Calculated properties

Calculations on the Ga5SnSb3Te(03-1) surface in P1 with r²SCAN+rVV10 yield a surface energy of 0.67 J/m².